formula	symmetry	system	method	calculated Eg (direct) [eV]
(1 0 0) GaInS2 surface	Pmn21, No. 31	t_film = 9.4 Å	DFT (PBEsol)	1.298
(0 0 1) GeSiO4 surface	P21, No. 4	t_film = 14.1 Å	HSE06@PBE	4.849